First-principles data

CdZnS2 (Pna2_1, #33), 300 K
functional: r2SCAN
frequency below which phonons contribute 50% of κ_L in 100 nm grains: 49 cm⁻¹
frequency below which phonons contribute 90% of κ_L in 100 nm grains: 123 cm⁻¹

BSF (P2_1/m, #11), 600 K
functional: r²SCAN+rVV10
frequency below which phonons contribute 50% of κ_L in 100 nm grains: 173 cm⁻¹
frequency below which phonons contribute 90% of κ_L in 100 nm grains: 403 cm⁻¹

matlockite-type BaClF (P4/nmm), at 600 K
functional: r2SCAN
frequency below which phonons contribute 50% of κ_L in 100 nm grains: 58 cm⁻¹
frequency below which phonons contribute 90% of κ_L in 100 nm grains: 151 cm⁻¹

AgAuAl2Te4 (I-4, #82), 300 K
functional: r²SCAN+rVV10
frequency below which phonons contribute 50% of κ_L in 100 nm grains: 36 cm⁻¹
frequency below which phonons contribute 90% of κ_L in 100 nm grains: 92 cm⁻¹